formula; case; functional; average κL at 600 K (HSE06, BTE) [W m⁻¹ K⁻¹]; lowest principal lattice thermal conductivity (LTC) at 600 K from an HSE06 phonon BTE calculation [W m⁻¹ K⁻¹]; anisotropy factor κ_lat(max)/κ_lat(min) at T = 600 K from the BTE with the HSE06 hybrid functional; HSE06-BTE average phonon linewidth normalized by frequency at 600 K [%]; relative weight of the Wigner coherence term in κ_lat at 600 K (BTE with the HSE06 hybrid functional) [%]
rhombohedral perovskite lanthanum aluminum oxide; temperature: 600; Boltzmann equation in the hybrid HSE06; 4.98; 4.64; 1.22; 4.90; 20.00